Simulation summary

GGA-PBEsol gives VCo3Al2 (space group P4/mmm) a bulk modulus B_0 of 197 GPa. rVV10 gives ReTiV2S8 (space group Pmm2) a bulk modulus B_0 of 53 GPa. PET-OMat-S (machine-learned potential) predicts that CoV2Si2 (space group Immm) has a bulk modulus B_0 of 193 GPa. GGA-PBEsol gives MgCaS2 (space group P4/mmm) a bulk modulus B_0 of 68 GPa. MACE-MPA-0 (machine-learned potential) gives AgSO4 (space group I-4) (remark: doubtful: it relaxed to a cell whose proportions differ from the given one's by over 8%) a bulk modulus B_0 of 16 GPa. rVV10 gives TiZrSe4Br4 (space group C2) a bulk modulus B_0 of 26 GPa. HSE06+D3(BJ) predicts that TaBSe (space group R-3m) has a bulk modulus B_0 of 105 GPa. GGA-PBEsol gives Ba2Au3Pb (space group Pmm2) a bulk modulus B_0 of 43 GPa. GGA-PBEsol predicts that SrBaF2 (space group R-3m) has a bulk modulus B_0 of 37 GPa. PET-MAD-S 1.6 (machine-learned potential) gives Sr2PdAg (space group R3m) a bulk modulus B_0 of 32 GPa. HSE predicts that Co2LaSrN2 (space group P-4m2) (remark: doubtful: a missing or small moment may come from starting with too little spin, or none) has a bulk modulus B_0 of 127 GPa. LDA predicts that Cu2CdSiSe4 (space group I-42m) has a bulk modulus B_0 of 75 GPa.